r²SCAN run on SiC (P6_3mc), Fe on Si's site at the Si core of the basal 90° Shockley partial, 4H polytype, Burgers vector 1/3⟨1-100⟩, line along ⟨11-20⟩, glide plane (0001), core structure: glide set, with the double-period reconstruction, one defect per 12.3 Å of line finished: shortest interatomic distance from Fe in the bulk crystal (charge state -1) = 2.00 Å, Löwdin partial charge of Fe in the bulk for the -1 charge state = 1.37 e, Hirshfeld-projected atomic moment of iron in the bulk for defect charge -1 = 3.66 μB